Q: What does r2SCAN+rVV10 give for AlNOF4 (Pc, no. 7)?
A: The volume is 11.0 Å3/atom.

Task: estimate the r²SCAN result for rock-salt ThN.
Answer: total magnetic moment per atom 0.00 Bohr magnetons per atom

Q: What does r2SCAN+rVV10 give for Nb2SiTe4 (P2_1/c, no. 14) (temperature: 300)?
A: The κ_L along c at 300 K (r2SCAN-BTE) is 3.02 W/m·K.

Q: What does r²SCAN give for Zr4B2BiS (P-6m2, no. 187)?
A: The shear modulus μ is 84 GPa and the elastic modulus is 207 GPa.